First-principles data

[DFT (r2SCAN)] LaYAu₂O₄ (lanthanum yttrium gold oxide) (P3̄m1), 1/1 superlattice: formation energy from the elements = -2.43 eV atom⁻¹
[rMS-RPBEl] TaNbSe₂S₂ (Pm), 2/2 superlattice (remark: doubtful: it includes the strain energy of another functional's geometry): formation energy from the elements = -0.80 eV atom⁻¹
[TM] NbMoC2 (P63/mmc): formation energy from the elements = -0.11 eV atom⁻¹
[DFT (r2SCAN)] Sr₃CaCu₂Sb₂ (strontium calcium copper antimonide) (P4̄m2): formation energy from the elements = -0.62 eV atom⁻¹
[RPA@PBEsol] Mo-Co-Pt compound Mo₂CoPt (I4/mmm) (remark: doubtful: it includes the strain energy of another functional's geometry): formation energy from the elements = -0.12 eV atom⁻¹
[DFT (LDA)] hafnium germanate (HfGeO₄) (I4₁/amd) (remark: doubtful: it includes the strain energy of another functional's geometry): formation energy from the elements = -2.99 eV atom⁻¹
[PET-OMat-S (machine-learned potential)] Sc3AsS2 (Immm): formation energy from the elements = -1.72 eV atom⁻¹
[RPA@r2SCAN] BaGaSb (barium gallium antimonide) (P3m1): formation energy from the elements = -0.80 eV atom⁻¹
[DFT (r2SCAN)] Al2SbAs (P-421m), 2 + 2 superlattice: formation energy from the elements = -0.35 eV atom⁻¹
[OFR2] Ca-Cd-Sn-Pb compound Ca₄CdSnPb (R3̄m), 2/2 superlattice (remark: doubtful: it includes the strain energy of another functional's geometry): formation energy from the elements = -0.58 eV atom⁻¹
[MS-PBEl] BaSb₂ (barium antimonide) (P2₁/m) (remark: doubtful: it includes the strain energy of another functional's geometry): formation energy from the elements = -0.76 eV atom⁻¹
[PET-OMat-S+D3(BJ) (machine-learned potential)] KAgBr₂ (potassium silver bromide) (Pmmm), 3/3 superlattice: formation energy from the elements = -1.21 eV atom⁻¹